{"formula": "trigonal tellurium", "xc": "PET-OMat-S+D3(BJ) (machine-learned potential)", "B_0 [GPa]": 34, "experiment": "bulk modulus 23 GPa (298 K, isothermal)"}
{"formula": "Ga2SbI", "sg": "P-6m2", "xc": "DFT-LDA", "near-Fermi-level density of states (DOS, window half-width ≈ 0.2 eV) [states/eV per atom]": 0.425}
{"formula": "CaInNH₂", "sg": "P-6m2, No. 187", "case": "pressure: 1 GPa", "xc": "vdW-DF-cx", "average volume per atom [Å3/atom]": 18.6}
{"formula": "bismuth orthophosphate", "sg": "Cmcm, No. 63", "case": "(010)-plane biaxial strain: +2.25%", "xc": "HSE06@PBE", "theoretical energy band gap [eV]": 5.22, "experiment": "unstrained BiPO4 (phase not stated): band gap 4.2 eV (approximate value)"}
{"formula": "cobalt pentlandite (Co₉S₈)", "case": "(001)-plane biaxial strain: -2%", "xc": "DFT (r2SCAN)", "ρ_calc [g/cm3]": 5.839, "mean nearest-neighbor separation [angstrom]": 2.109, "distance from sulfur to the closest atom in its first coordination shell [angstrom]": 2.062, "longest S–X distance (X = first-shell neighbor) [angstrom]": 2.385, "strain perpendicular to the (001) plane [%]": 1.625, "experiment": "unstrained Co9S8 (cobalt pentlandite, Fm-3m): density 5.22 g/cm³ (from X-ray cell, natural mineral)"}
{"formula": "Ga₂AlN₃", "sg": "P3m1, No. 156", "case": "under uniaxial strain of -1% in the [11-20] direction", "xc": "PET-OMat-S (machine-learned potential)", "average volume per atom [Å3/atom]": 11.3}
{"formula": "AlBiFe₂O₆", "sg": "R3, No. 146", "case": "under uniaxial strain of -0.75% in the [0001] direction", "xc": "MACE-MPA-0 (machine-learned potential)", "E_strained − E_unstrained [meV atom⁻¹]": 0.368, "longitudinal stress in uniaxial tension (+) or compression (−) [GPa]": -1.380}
{"formula": "GST225", "sg": "P-1, No. 2", "case": "P-1 site ordering, fraction of unlike pairs = 61%", "xc": "DFT (PBEsol)", "ρ_calc [g/cm3]": 6.340, "mean nearest-neighbor separation [angstrom]": 2.875, "a-axis length [angstrom]": 7.329, "b-axis lattice constant [angstrom]": 7.343, "c lattice constant [angstrom]": 11.21, "experiment": "Ge2Sb2Te5 (trigonal, P-3m1): density 6.441 g/cm³ (X-ray density)"}
{"formula": "Sn7GeO8", "sg": "Cm", "xc": "DFT-LDA", "remark": "doubtful: it relaxed to a cell whose proportions differ from the given one's by over 8%", "hole effective mass m_h* harmonically averaged over directions [m0]": 0.914}
{"formula": "Al₂PSb", "sg": "R3m, No. 160", "case": "(11-20)-plane biaxial strain: -2.4%", "xc": "PW91", "theoretical energy band gap [eV]": 0.15}
{"formula": "NiAs-type NiBi", "sg": "P63/mmc", "xc": "revPBE", "near-Fermi-level density of states (DOS, window half-width ≈ 0.2 eV) [states/eV per atom]": 0.691, "mean carrier speed at the Fermi energy [10⁵ m/s]": 5.752}
{"formula": "Hg2MgTe3", "sg": "P3m1", "xc": "DFT (PBEsol)", "remark": "doubtful: the k-mesh, or the interpolation on it, may be too coarse", "Hill shear modulus [GPa]": 11.09, "VRH Young's modulus [GPa]": 30.43, "C11 [GPa]": 58.71, "C12 [GPa]": 35.97, "C13 [GPa]": 26.55, "C33 [GPa]": 62.09}
{"formula": "ScVPSb", "sg": "P6₃mc, No. 186", "case": "pressure: 20 GPa", "xc": "DFT (PBE)", "relative volume change [%]": -13.36}
{"formula": "double perovskite cesium sodium scandium chloride", "xc": "optB88-vdW", "remark": "doubtful", "hole effective mass m_h* harmonically averaged over directions [m0]": 1.688}
{"formula": "PdCuNiSn", "sg": "F-43m, No. 216", "xc": "vdW-DF", "near-Fermi-level density of states (DOS, window half-width ≈ 0.2 eV) [states/eV per atom]": 0.592, "mean carrier speed at the Fermi energy [10⁵ m/s]": 6.037}
{"formula": "Ta2O5", "sg": "Cmmm", "xc": "DFT (r2SCAN)", "remark": "doubtful", "average electron effective mass [m0]": 0.43}